Computed values

| compound | symmetry | case | functional | result |
|---|---|---|---|---|
| SrHfPdAs2 | I-4m2 | - | DFT-PBEsol | average DOS within approximately ±0.2 eV of the Fermi level 0.113 states/eV per atom; G_VRH 20.62 GPa; Hill-averaged Young's modulus 56.17 GPa; elastic stiffness constant C11 111.8 GPa; elastic stiffness constant C12 70.37 GPa; elastic stiffness constant C13 45.62 GPa |
| TaNb2Mo5 | I4/mmm | with the lattice vectors of TaW2Mo5 | DFT (LDA) | average DOS within approximately ±0.2 eV of the Fermi level 0.505 states/eV per atom |
| HfZnIn | P6_3/mmc | - | r²SCAN+SOC | average DOS within approximately ±0.2 eV of the Fermi level 0.352 states/eV per atom |
| Ni3In | Pm-3m | - | HSE12 | average DOS within approximately ±0.2 eV of the Fermi level 0.318 states/eV per atom; degree of spin polarisation around EF -19.48 %; largest single-site spin moment (m_max) 0.621 μB |